DFT results

crystal & symmetry & system & functional & remark & result \\
\hline
cubic scandium oxide & - & aluminum substitutional on scandium (AlSc), ground-state configuration in each charge state & DD-r2SCAN & the supercell may bias an open shell's anisotropy; not checked against measurements & minimum dE_f/dε over defect orientations for biaxial tensile strain in the (001) plane, q = -1, E_F at the VBM 71 meV/%; maximum dE_f/dε over defect orientations for biaxial tensile strain in the (001) plane, q = -1, E_F at the VBM 76 meV/%; strain derivative of the defect formation energy for uniaxial stress along [110] (tensile strain positive), charge state -1, E_F at the VBM, minimum over defect orientations 13 meV/%; formation energy change per unit tensile strain under [110] uniaxial stress, highest value over orientations, q = -1, E_F at the valence band maximum 45 meV/% \\
the gas-phase dissociative ionization e⁻ + CuF(vtms) → CuF + SiMe3(vinyl)⁺ + 2 e⁻ & - & vtms: vinyltrimethylsilane & PBE0-D3(BJ)//ωB97X-D3(BJ) & not checked against measurements & thermochemical threshold E_th(0 K) 10.96 eV \\
CH3CH(CH3)NCH2/NiAl(110) with mixed Al/Ni termination & - & - & detailed balance with unit sticking on rev-vdW-DF2 & this method missed its lab check on binding energies & log10 k_des (s⁻¹) at 200 °C 5.7; log10 k_des (s⁻¹) at 300 °C 7.9; log10 k_des (s⁻¹) at 400 °C 9.4 \\
aqueous oxidation of the Si-C bond of Si(OSiH3)3-CH3 (a cluster model of a low-k organosilicate) by H2O2 with F⁻ & - & stepwise oxidation mechanism, with 3 additional explicit waters, etchant as a preformed complex at 1 M & ωB97M-V/C-PCM//B3LYP-D4 & this method missed its lab check & reactant-complex free energy at 25 °C, referenced to the free reactants 34.8 kJ/mol; free energy of TS1 (Si–O formation with H transfer) relative to the isolated reactants at 25 °C 74.9 kJ/mol; G_rel of the intermediate (adduct, 25 °C, separated reactants as reference) 67.7 kJ/mol; Gibbs energy of the second transition state relative to the separated reactants (C-O forms, Si-C breaks, O-O breaks and H transfer, 25 °C) 161.0 kJ/mol; Gibbs energy ΔG of the post-reactive complex relative to the reactants at infinite separation (25 °C) -309.6 kJ/mol \\
IGZO & P2/m, monoclinic & mercury substitutional on gallium (HgGa), ordered cation arrangement, net magnetization 0 μB (q = +1), 1 μB (q = 0) & HSE & such values missed their lab check & free-to-bound emission linewidth at 0 K (electron capture in charge state +1) 0.50 eV \\
isolated neutral B–Pb diatomic system & - & most stable electronic state found, E = 0 for the dissociated atoms & scalar-relativistic r2SCAN & not checked against measurements; lacks spin-orbit coupling, which matters here & interaction energy at a separation of 1.4 Å 8.742 eV; interaction energy at a separation of 1.5 Å 4.782 eV; interaction energy at a separation of 1.6 Å 2.145 eV; interaction energy at a separation of 1.8 Å -0.811 eV; interaction energy at a separation of 2 Å -2.306 eV \\
gas-phase Mo(CO)5(N2) fragmentation yielding Mo(CO)4(N2) and CO & - & - & PBE0-D3(BJ)//ωB97X-D3(BJ) & not checked against measurements & BDE at 0 K 1.69 eV \\
MeSH adsorbed on diamond(100)-(2×1), with one H on each dimer atom & - & coverage 0.99 per nm², intact & r2SCAN+rVV10 & - & sum of the net atomic Bader charges over the adsorbate -0.01 e; vacuum-level change caused by the adsorbate 0.28 eV \\
amorphous SiO2 with 4.1 OH per nm² & - & reaction O-H* + Ru(cymene)(chd) → O-Ru(cymene)(chd·H)* (Ru(cymene)(chd) = (1,3-cyclohexadiene)(p-cymene)ruthenium) at a full inhibitor layer of (dimethylamino)trimethylsilane (bound by SiMe3(NMe2) + H* → SiC3H9* + C2H7N; 2.8 per nm²), 1.45 nm² cell, gas at 10 Pa & transition-state theory on rev-vdW-DF2//r2SCAN+rVV10 & not checked against measurements; a spectator ligand has slipped on or left its metal; one patch of a glass that a learned potential made; the product can fall back, so it assumes a further step that takes 1 s; the slab has a lower form; with estimated vibrations & base-10 logarithm of the per-site net rate in s⁻¹ at 150 °C, assuming no competing reactions -37.7; base-10 logarithm of the per-site net rate in s⁻¹ at 250 °C, assuming no competing reactions -33.6; base-10 logarithm of the per-site net rate in s⁻¹ at 350 °C, assuming no competing reactions -30.8 \\
interstitial hydrogen in amorphous indium gallium zinc oxide (In:Ga:Zn = 3:1:1) & - & 168-atom cell, configuration 4 & HSE & a learned potential made the glass; not checked against measurements; the RPA puts such levels lower in energy & (+1/-1) transition level below the conduction band minimum (most stable site for each charge state, hydride only for charge -1) -1.08 eV; trap depth below E_C of the (+1/-1) level, with the energetically preferred site taken for each charge -0.81 eV \\
amorphous Ga-Zn mixed oxide with a molar Ga-to-Zn ratio of 1:5 & - & O atom (neighbours Ga at 1.82 Å (which has 4 O), Ga at 1.92 Å (4 O), Zn at 2.08 Å (4 O), Zn at 2.30 Å (3 O); 2.85 Å from the defect) at interstitial H (charge -1; as H on metal; nearest metals Zn at 1.6 Å, Zn at 2.7 Å, Zn at 2.8 Å, Zn at 3.0 Å and Zn at 3.2 Å) & HSE06 on r2SCAN geometries & such values missed their lab check; a learned potential made the glass; usually not the lowest form at this charge; includes a lasting rearrangement of the glass & NQCC C_Q for ¹⁷O 1.66 MHz; EFG asymmetry parameter η 0.40 \\
Si substituting for Al at the Σ3 (112)[1-10] symmetric tilt grain boundary in L1_2 Al3Sc & - & substitutional at the most open Al site, one solute per 1.64 nm² & r²SCAN & not checked against measurements & solute binding energy relative to a substitutional site in bulk Al3Sc, negative if bound -0.15 eV \\
the reaction CCHCHCHC* → CHCHC* + CHC* on Al-terminated γ-TiAl(110) & - & - & optB88-vdW//rev-vdW-DF2 & not checked against measurements & reaction energy with each species adsorbed separately 0.50 eV \\
(101)-oriented iridium monosilicide surface & Pnma, orthorhombic & outer planes as cut: Si/Si/Ir2/Ir at depths of 0.0/0.5/0.7/2.4 Å, axes: 5.6 × 3.3 × 6.3 Å & r2SCAN+rVV10//rev-vdW-DF2 & not checked against measurements & surface formation energy 2.52 J m-2 \\
dissociation of adsorbed Ru(CH2CHCH2) into Ru* and CH2CHCH2* on Ru(0001) & - & - & rev-vdW-DF2 & this method puts whole depositions too far uphill & reaction energy with each species adsorbed separately -0.08 eV \\
gaseous TeEt2 & - & name: diethyltellurium & PBE0-D3(BJ)//ωB97X-D3(BJ) & not checked against measurements & ionization energy without geometry relaxation 7.56 eV; adiabatic IP 7.52 eV \\
reaction Co(acac)3(g) + 1/2 Si2H6(g) → CoSi(s) + 9/4 CH3CHCHC(CH3)O(g) + 15/4 CO(g) + 3 H2(g) & - & acac: acetylacetonate & ωB97M(2) with measured sublimation enthalpies and rev-vdW-DF2's formation energy of the solid & the same calculation in ωB97M-V missed its lab check & enthalpy change of the reaction at 298 K 3.48 eV \\
diamond cubic silicon & Fd-3m, cubic & substitutional selenium (SeSi), net magnetization 1 μB (q = +1), 0 μB (q = 0) & DD-r2SCAN & - & mass-weighted atomic displacement between the relaxed +1 and 0 charge states 0.34 amu^½ Å; largest shift in atomic position between the relaxed +1 and 0 charge states 0.02 angstrom \\
AlF2/IrAl(110) with mixed Al/Ir termination & - & - & rev-vdW-DF2 & this method missed its lab check & formation energy relative to Al(s), HF(g) and H2(g) -4.60 eV \\
Li2PdIn & F-43m, cubic & - & r²SCAN & not checked against measurements & EPC constant λ 0.395; transport electron-phonon coupling constant λ_tr 0.403; logarithmically averaged phonon energy ħω_log 11.7 meV \\
4H-SiC & P63mc & interstitial N, 4H polytype, neutral, 1 unpaired electron, averaged over directions & HSE06 (partly with r2SCAN force constants) + T-matrix and Boltzmann transport & the same calculation in r2SCAN missed its lab check; leaves out scattering by the defect's spin or reorientation; from a small supercell, whose images affect the defect strongly & phonon thermal conductivity at 300 K and a defect density of 1 × 10¹⁷ cm⁻³ 471 W m-1 K-1; lattice thermal conductivity (LTC) with 1 × 10^18 defects/cm^3 at T = 300 K 462 W m-1 K-1; k_L (300 K, defect conc. 1e19 cm⁻³) 401 W m-1 K-1; κ_latt(300 K) at a defect concentration of 1×10²⁰ cm⁻³ 241 W m-1 K-1; lattice thermal conductivity at 300 K for a defect concentration of 1 × 10²¹ cm⁻³ 110 W m-1 K-1 \\
amorphous HfO2 with 6.7 OH per nm² & - & N atom (bonded to 2 C and Hf; one of 2 alike) of intact adsorbed Hf(NMe2)4, coverage 0.84 per nm² & PBEsol ΔSCF on r2SCAN+rVV10 geometries & its lab check passed, but had no case like this; one small patch, and a learned potential made the glass; at best metastable, as a reacted form is lower; a bond of the surface opens & N 1s BE (vs. E_vac of the adsorbate-free surface, one-point calibration to experiment) 402.34 eV \\
gas-phase dissociative ionization e⁻ + InMe2(OH) → InMe2⁺ + OH + 2 e⁻ & - & - & B2GP-PLYP-D3(BJ)//ωB97X-D3(BJ) & not checked against measurements & thermochemical threshold E_th(0 K) 9.76 eV \\
gaseous SiMe3(NEtMe)⁺ & - & doublet, cation of: (ethylmethylamino)trimethylsilane & ωB97X-D3(BJ) & - & Hirshfeld charge on Si 0.46 e; net Hirshfeld charge of each methyl (CH3) ligand -0.01 e; NMeEt ligand charge (Hirshfeld) 0.56 e; spin population (Hirshfeld) of the silicon atom 0.03; Hirshfeld spin population ρ_spin of each coordinated methyl group 0; Hirshfeld spin population on the NEtMe ligand 0.92 \\
gas-phase reaction Ir(C5Me5)(cod) → Ir(cod) + C5Me5 & - & cod: 1,5-cyclooctadiene & a collision-limit estimate on PBE0-D3(BJ) & not checked against measurements & log10 of the upper limit to the high-pressure-limit rate constant (s⁻¹) at 200 °C -29.4; log10 of the upper limit to the high-pressure-limit rate constant (s⁻¹) at 300 °C -20.4; log10 of the upper limit to the high-pressure-limit rate constant (s⁻¹) at 400 °C -14.2 \\
bare C54-TiSi2(001) & - & etch step NF3(g) → 3 F (each on 1 Ti) + N (on 2 Si and 1 Ti) (NF3 breaking its N-F bond), in-plane supercell area: 1.57 nm2 & r2SCAN+rVV10 & other bonds change too; the surface is metastable, as it has a lower form & zero-point correction to ΔE_r, infinitely separated reactants to product -0.03 eV \\
complex formed between Si(CH3)3(OCH3) and Si(OH)(OSiH3)3 in the gas phase before they react to yield Si(OH)(CH3)3 and Si(OCH3)(OSiH3)3 & - & singlet; second reactant: a molecular model of a lone silanol; surface modeled: silica & ωB97X-D3(BJ) & - & Si-O distance (shorter bond that the reaction breaks) 1.62 Å; Si-O Mayer bond order (shorter bond that the reaction breaks) 1.37; Si-O distance (longer bond that the reaction breaks) 1.68 Å; Si-O Mayer bond order (longer bond that the reaction breaks) 0.98; Si–O distance for the shorter bond formed in the reaction 3.52 angstrom; Mayer bond order of the shorter Si-O bond formed in the reaction 0.00 \\
a-InGaZnO_x (In:Ga:Zn = 3:2:1) & - & - & HSE & a learned potential made the glass & In share of the LUMO 31 %; Ga share of the LUMO 11 %; Zn share of the LUMO 6 %; O share of the LUMO 52 % \\
reaction WHCl5(g) + e⁻ → WHCl4⁺(g) + Cl(g) + 2e⁻ & - & - & PBE0-D3(BJ)//ωB97X-D3(BJ) & not checked against measurements & thermochemical threshold E_th(0 K) 10.37 eV \\
β-silicon nitride & P6_3/m, hexagonal & gold interstitial defect (Au_i), charge 0, spin 1/2, about C3h symmetry, nucleus: N with 3 Si at 1.74 to 1.75 Å, 2.88 Å from the atom with the most spin, mean of 6 alike & r2SCAN on HSE06 geometries & in a test radical the isotropic part was over 25% off the all-electron value & isotropic part of the nitrogen-14 hyperfine tensor 5.52 MHz; ¹⁴N dipolar HFCC A_dip (A∥ = A_iso + 2A_dip) 1.54 MHz \\
ordered Hf0.5Zr0.5O2 & Pc, monoclinic & aluminum-hydrogen pair (Al_Zr–H_i), polar orthorhombic phase, Hf and Zr in alternate (001) planes, charge -2, C1 symmetry, local vibrational mode: the 3rd highest of 3 & HSE06 at r2SCAN's lattice & - & harmonic frequency calculated in the 96-atom host supercell with one k-point 1131 1/cm \\
gaseous Fe(CO)4(NMe3) & - & - & ωB97M-V//PBE0-D3(BJ) & - & spin multiplicity of the ground state 1 \\